Calculations on the Si dangling bond with one Ge, one O and one Si neighbour near the interface of HfO2/SiO2 on (001)-oriented Si0.5Ge0.5 strained to Si (0.4 Å into the Si0.5Ge0.5 from interface 4, the lower (001) face of Si0.5Ge0.5 against SiO2, total charge +1, reaction: Si-H + H in a bond of the channel → bare Si + H2) with DFT-r2SCAN (remark: one path at one site in one model; the same calculation in HSE06 missed its lab check) yield an E(initial) − E(neutral DB) − E(H2, gas) − E(hole at Si0.5Ge0.5 VBM) of -0.04 eV, a transition-state energy relative to an isolated neutral dangling bond, gas-phase H2 and a hole at the valence-band maximum of Si0.5Ge0.5 of 1.14 eV and a ΔE of the final state (reference: dangling bond alone at q = 0, free H2, one hole at the Si0.5Ge0.5 VBM) of 0.22 eV.

With DFT-HSE06, we obtain for the Si DB (back-bond neighbors: 1 Ge, 1 O, 1 Si) near the SiO2/strained Si0.5Ge0.5(001) interface (in-plane lattice constant of Si) (0.7 Å into the Si0.5Ge0.5 from interface 2, total charge +1, reaction: among the atoms of Si-H + H in a bond of the channel, a step that breaks Si-H and Si-H and forms Si-Si and H-H) (remark: one path at one site in one model; the H2 is bound to the site; this method missed its lab check) an E(initial) − E(neutral DB) − E(H2, gas) − E(hole at Si0.5Ge0.5 VBM) of 0.05 eV and a ΔE of the final state (reference: dangling bond alone at q = 0, free H2, one hole at the Si0.5Ge0.5 VBM) of 0.44 eV.